Calculated properties

Crystal & Space group & Theory & Result \\
\hline
SnV4Ge5 & I-4 & DFT (r2SCAN) & mass density 6.280 g/cm³; avg. NN distance r_NN 2.428 Å; unit-cell edge length a 7.139 Å; lattice constant c 7.113 Å; average V-site bond length (4 nearest neighbors) 2.463 Å \\
Sn2GeSe3 & P-3m1 & DFT (PBE) & mass density 5.837 g/cm³; avg. NN distance r_NN 2.939 Å; unit-cell edge length a 4.181 Å; lattice constant c 10.28 Å; average Se-site bond length (6 nearest neighbors) 2.961 Å \\